DFT results

When the band of the symmetric Si-C stretch of CH3 bonded to Si (mixed with the symmetric Si-O stretch of O bonded to two Si; one mode per cell) at the reacting site before the step O-SiMe3* + AlMe3 → O-AlMe2* + SiMe4 (earlier: SiMe3(NMe2) binds at O-H and loses NMe2 as HNMe2) on α-cristobalite SiO2(101) surface with 4.9 single silanol groups per nm² (1.6 nm² supercell) is calculated with r2SCAN+rVV10 (remark: not checked against measurements; less sure, as it couples to atoms that were held), the IR band intensity per simulation cell (electric field along the surface normal) is 5.8 km/mol.